| Crystal | Symmetry | System | Functional | Remark | Result |
|---|---|---|---|---|---|
| regular Si-O bond near the interface of monoclinic HfO2(001) on amorphous SiO2 | - | 0.6 Å into the amorphous SiO2 from interface 1, total charge 0, reaction: Si-O + H2 → Si-H + H-O | RPBE | one path at one site in one model; the bonds that change differ from those named; may include a change elsewhere in the stack; more than one step, with one saddle converged; not checked against measurements | energy of the transition state relative to the neutral site alone and H2 in the gas 2.66 eV |
| gaseous Nb(NH2)4 | - | name: tetraamidoniobium | binary-encounter-Bethe (BEB) theory on Hartree-Fock orbitals with an ωB97M-V threshold | not checked against measurements; Hartree-Fock's electronic state may differ from DFT's | total electron-impact ionization cross section at 8 eV 0.226 Å²; total electron-impact ionization cross section at 10 eV 0.491 Å²; total electron-impact ionization cross section at 12 eV 1.35 Å²; total electron-impact ionization cross section at 15 eV 2.98 Å²; total electron-impact ionization cross section at 20 eV 6.22 Å²; total electron-impact ionization cross section at 30 eV 10.7 Å² |
| antipolar orthorhombic Pbca ZrO2 with an aluminum cation fraction of 6.25% and a compensating oxygen-vacancy concentration of 1.56% of O sites | - | epitaxial constraint: polar phase (111), biaxial strain +2%, orientation of lowest energy for this phase, 1 SQS, Zr30Al2O63 | HSE06 on r²SCAN+rVV10 geometries | not checked against measurements; the polar phase is strongly distorted | energy relative to the polar Pca21 film 46.0 meV per formula unit |
| InClI + I⁻ channel of DEA to gaseous InClI2 | - | - | CCSD(T)//ωB97X-D3(BJ) | not checked against measurements | thermochemical threshold energy at 0 K -0.38 eV |
| titanium nitride (TiN) | Fm-3m | Fe_Ti | r²SCAN | - | Bader charge of Fe 1.24 e; magnetic moment of Fe 3.27 μB; relaxation volume -0.2 Å³; shortest Fe-N distance 2.15 Å |
| cobalt disilicide (CoSi2) | Fm-3m | freestanding 0.62-nm-diameter nanowire oriented along the [110] direction, 9 atoms per unit cell, composition Co3Si6 | PBEsol on rescaled r²SCAN geometries | this method missed its lab check on elements' work functions | work function 4.59 eV |
| m-phase Hf0.5Zr0.5O2 (P21/c) with a cerium content of 9.38% of all cations | - | stress-free, Zr15Hf14Ce3O64 SQS supercell, one configuration | r²SCAN+rVV10 | - | density 7.775 g/cm³; effective polar phonon frequency 335 cm-1 |
| gas-phase dissociative electron attachment e⁻ + GaMe2(nBu) → GaMe2⁻ + nBu | - | - | B2GP-PLYP-D3(BJ)//ωB97X-D3(BJ) | not checked against measurements | thermochemical threshold energy at 0 K 2.12 eV |
| methylated a-SiO2 slab modeling SiOCH, bearing 2.8 Si-CH3 groups and 1.4 OH groups per nm² | - | reaction C-H* + RuO4 → C-(RuO4·H)* at a full inhibitor layer of pivalic acid (bound by tBuCOOH + OH* → C5H9O2* + H2O; 0.7 per nm²), 1.45 nm² supercell, gas pressure 10 Pa | transition-state theory on ωB97M-V//r²SCAN+rVV10 | not checked against measurements; one patch of a glass that a learned potential made; the slab may have a lower form; with estimated vibrations | log10 of the net rate per site in s⁻¹, ignoring competing reactions (150 °C) -10.3; log10 of the net rate per site in s⁻¹, ignoring competing reactions (250 °C) -8.3; log10 of the net rate per site in s⁻¹, ignoring competing reactions (350 °C) -6.9 |
| hydroxylated monoclinic ZrO2(-111), with 4.5 bridging OH per nm² | - | reaction O-H* + HfCp(OMe)3 → O-Hf(C5H5)(OMe)2* + MeOH (HfCp(OMe)3 = (cyclopentadienyl)trimethoxohafnium), 1.33 nm² cell | ωB97M-V//r²SCAN+rVV10 | r2SCAN+rVV10 missed its lab check on barriers; a lower path may exist | transition-state energy (relative to the separated reactants) -2.54 eV |
| N impurity in the coherent twin boundary (Σ3 [1-10](111) symmetric tilt) of FCC Rh | - | interstitial solute, 5.33×10¹⁴ atoms/cm² | PBEsol + Landauer transport | the same calculation in r2SCAN missed its lab check on pure metals' clean boundaries; the solute hardly binds there; the solute's site lies off the boundary plane; may not be converged | specific resistance added to the clean boundary's 0.225 fΩ m²; specific resistance 0.303 fΩ m²; mean electron reflection probability 40.0 %; Landauer conductance per area 1.321 ×10¹⁵ S/m² |
| gas-phase dissociative ionization e⁻ + Mo(CO)4(PMe3) → Mo(CO)4 + PMe3⁺ + 2 e⁻ | - | - | PBE0-D3(BJ)//ωB97X-D3(BJ) | not checked against measurements | thermochemical threshold energy at 0 K 9.53 eV |